Compound; System; Theory; Remark; Pt 4f7/2 BE (vs. EF, one-point calibration to experiment) [eV]; Pt 4f7/2 BE shift from the substrate signal [eV]; Initial-state part of BE(Pt 4f7/2) − BE(substrate Pt 4f7/2) [eV]; Relaxation contribution to the Pt 4f7/2 chemical shift with respect to the substrate peak [eV]
clean (111) surface of platinum; "surface Pt atom (bonded to 9 Pt, and to C and W of the adsorbate; 0.2 Å above the adsorbate-free surface's top heavy atom) beside the adsorbed product of the step W(CO)5* → W(CO)4* + CO* (earlier: W(CO)6 dissociates at its bond to CO), areal coverage of 0.94 per square nanometer"; r²SCAN ΔSCF on r²SCAN+rVV10 geometries; "its lab check passed, but had no case like this; the program warned about the relaxation's electronic state; the product may have lower forms"; 71.12; 0.06; -0.30; 0.36